Calculated properties

orthorhombic CsCeCdSe3 (#63); r²SCAN+rVV10 shifted to the HSE06 gap; a-axis refractive index at 589 nm 2.21; RI at 589 nm (along b) 2.11; index of refraction for c-polarized light (589 nm) 2.21
CuCdSnO4 (Imma); r²SCAN shifted to the HSE06 gap; a-axis refractive index at 589 nm 2.14; RI at 589 nm (along b) 2.13; index of refraction for c-polarized light (589 nm) 2.04
BaGa2Ge2O8 (C2/c); r²SCAN shifted to the HSE06 gap; refractive index at 589 nm in a direction 37° from the a axis 1.67; RI at 589 nm (along b) 1.68; principal refractive index at 589 nm (axis inclined 25° to c) 1.70
triclinic C26H31NO4 (#1); r²SCAN+rVV10 shifted to the HSE06 gap; refractive index at 589 nm in a direction 13° from the a axis 1.66; principal refractive index at 589 nm (axis inclined 39° to c) 1.76; refractive index at 589 nm for light polarized at 51° to b 1.81
monoclinic Bi4SnS7 (#11); r²SCAN+rVV10 shifted to the HSE06 gap; principal refractive index at 589 nm (axis inclined 25° to c) 3.85; RI at 589 nm (along b) 4.38; refractive index at 589 nm in a direction 11° from the a axis 4.45
tetragonal LiAgCu2Br4 (#121); r²SCAN+rVV10 shifted to the HSE06 gap; RI at 589 nm (polarization ⊥ c) 2.03; index of refraction for c-polarized light (589 nm) 2.01
monoclinic Sn2VF8 (#12); r²SCAN+U+rVV10 shifted to the HSE06 gap; principal refractive index at 589 nm (axis inclined 35° to c) 1.78; refractive index at 589 nm in a direction 15° from the a axis 1.84; RI at 589 nm (along b) 1.85
orthorhombic Cs3KSe4 (#71); r²SCAN+rVV10 shifted to the HSE06 gap; a-axis refractive index at 589 nm 1.86; RI at 589 nm (along b) 2.20; index of refraction for c-polarized light (589 nm) 1.91